{"formula": "CoPt6In", "sg": "Pmmm, No. 47", "case": "Ni dopant on a Co site, substitution level 1/4", "xc": "r2SCAN", "remark": "doubtful", "substitution energy [eV]": 0.3}
{"formula": "D019 MoCo3", "case": "Mn dopant on a Mo site, substitution level 1/6", "xc": "PBEsol", "substitution energy [eV]": 0.9}
{"formula": "TiNb2Sn", "sg": "P4_2/mmc, No. 131", "case": "Ta dopant on a Nb site, substitution level 1/16", "xc": "LDA", "remark": "doubtful: it includes the strain energy of another functional's geometry", "substitution energy [eV]": 0.2}
{"formula": "L10 NiCu", "case": "Pd dopant on a Ni site, substitution level 1/16", "xc": "r2SCAN", "substitution energy [eV]": -0.2}
{"formula": "ordered In0.875Ga0.125As", "sg": "I-4m2, No. 119", "case": "Zn dopant on an In site (site 3 of 3), substitution level 1/14", "xc": "WC", "remark": "doubtful: it includes the strain energy of another functional's geometry", "substitution energy [eV]": 0.6}
{"formula": "cubic perovskite BaNbO3", "sg": "Pm-3m", "case": "Ca substituting for Ba, 1 in 8", "xc": "HSE06", "remark": "doubtful: it includes the strain energy of another functional's geometry", "substitution energy [eV]": 0.7}
{"formula": "Ge2Si3C3", "sg": "Pm, No. 6", "case": "In dopant on a Ge site (site 2 of 2), substitution level 1/8", "xc": "r²SCAN+SOC", "remark": "doubtful: it includes the strain energy of another functional's geometry", "substitution energy [eV]": -0.3}
{"formula": "NiAl7", "sg": "Fm-3m, No. 225", "case": "Cu dopant on a Ni site, substitution level 1/4", "xc": "HSE06", "substitution energy [eV]": 0.6}
{"formula": "B20 PtAl", "case": "Ag dopant on a Pt site, substitution level 1/16", "xc": "HSE06", "substitution energy [eV]": 2.0}
{"formula": "Ni5AuCu2In4", "sg": "P3m1, No. 156", "case": "Zn dopant on a Cu site (next to 3 Au, 5 In and 6 Ni), substitution level 1/6", "xc": "r²SCAN+rVV10", "substitution energy [eV]": -0.2}
{"formula": "Rb2AcLaS4", "sg": "P2/m, No. 10", "case": "Sb dopant on a S site (next to 2 Ac, 1 La and 3 Rb), substitution level 1/16", "xc": "MACE-MPA-0+D3(BJ) (machine-learned potential)", "substitution energy [eV]": 3.6}
{"formula": "ZrTi3Ge3Si5", "sg": "P2, No. 3", "case": "Al dopant on a Ge site (next to 2 Ge, 7 Si, 3 Ti and 2 Zr), substitution level 1/9", "xc": "PET-OMAD-S (machine-learned potential)", "substitution energy [eV]": 0.4}
{"formula": "K2TiNbO6", "sg": "P4mm, No. 99", "case": "Mn dopant on a Ti site, substitution level 1/4", "xc": "PBEsol", "remark": "doubtful", "substitution energy [eV]": 3.7}
{"formula": "InSbSe", "sg": "Cm, No. 8", "case": "Bi dopant on a Se site (site 2 of 2), substitution level 1/12", "xc": "PBEsol+D3(BJ)", "remark": "doubtful: it includes the strain energy of another functional's geometry", "substitution energy [eV]": 2.0}
{"formula": "Hf3Ge2", "sg": "P4/mbm", "case": "Ir substituting for Ge, 1 in 12", "xc": "LDA", "remark": "doubtful: it includes the strain energy of another functional's geometry", "substitution energy [eV]": 0.6}
{"formula": "B2 RhAl", "case": "Li dopant on an Al site, substitution level 1/16", "xc": "HSE06", "substitution energy [eV]": 0.5}
{"formula": "NbV2", "sg": "P6_3/mmc, No. 194", "case": "Hf dopant on a vanadium site (6-fold site), substitution level 1/24", "xc": "PBEsol", "substitution energy [eV]": 1.1}
{"formula": "La3In4Ge", "sg": "I4/mcm, No. 140", "case": "Sb dopant on a Ge site, substitution level 1/4", "xc": "HSE06", "substitution energy [eV]": -1.1}
{"formula": "Ti3Nb3Ge4", "sg": "C2", "case": "Al substituting for Ge (site 1 of 3), 1 in 12", "xc": "PBEsol", "substitution energy [eV]": 0.9}
{"formula": "CsCdInP2", "sg": "C2/m", "case": "Se substituting for P (3-fold site), 1 in 12", "xc": "HSE06", "remark": "doubtful", "substitution energy [eV]": -0.6}
{"formula": "ScNb2Al", "sg": "P4/mmm", "case": "Ti substituting for Sc, 1 in 8", "xc": "r2SCAN", "substitution energy [eV]": -0.3}
{"formula": "ordered W0.2Mo0.8N", "sg": "P-6m2, No. 187", "case": "O dopant on a N site (site 3 of 3), substitution level 1/20", "xc": "r2SCAN", "remark": "doubtful", "substitution energy [eV]": -0.5}
{"formula": "WO3", "sg": "P63/mcm", "case": "S substituting for O (next to 1 W), 1 in 18", "xc": "SCAN+rVV10", "remark": "doubtful: it includes the strain energy of another functional's geometry", "substitution energy [eV]": 3.3}
{"formula": "TlSe-type In0.5Ga0.5Se", "case": "Hg dopant on a Ga site, substitution level 1/8", "xc": "PET-OMAD-S (machine-learned potential)", "substitution energy [eV]": 1.2}
{"formula": "rock-salt NbC", "sg": "Fm-3m", "case": "W substituting for Nb, 1 in 16", "xc": "HSE06", "remark": "doubtful", "substitution energy [eV]": 1.7}
{"formula": "TaNbCAs", "sg": "P-6m2, No. 187", "case": "Si dopant on an As site (next to 6 Nb), substitution level 1/8", "xc": "r2SCAN", "substitution energy [eV]": 0.6}
{"formula": "B2 RuAl", "sg": "Pm-3m", "case": "Cu substituting for Al, 1 in 16", "xc": "WC", "remark": "doubtful: it includes the strain energy of another functional's geometry", "substitution energy [eV]": 2.2}
{"formula": "HfCuGe2", "sg": "P4/nmm, No. 129", "case": "Y dopant on a Hf site, substitution level 1/8", "xc": "r2SCAN", "substitution energy [eV]": -0.1}
{"formula": "Sc2PAs", "sg": "R-3m", "case": "Se substituting for P, 1 in 13", "xc": "PET-MAD-S 1.6 (machine-learned potential)", "substitution energy [eV]": -0.8}
{"formula": "PbAt2", "sg": "C2/m", "case": "Br substituting for At, 1 in 24", "xc": "r²SCAN+rVV10", "substitution energy [eV]": -0.5}
{"formula": "WSi5C6", "sg": "P2, No. 3", "case": "N dopant on a C site (next to 3 Si and 1 W), substitution level 1/12", "xc": "PET-OMAD-S (machine-learned potential)", "substitution energy [eV]": -0.9}
{"formula": "β-MoGe2", "case": "Nb dopant on a Mo site, substitution level 1/9", "xc": "HSE06", "substitution energy [eV]": -0.3}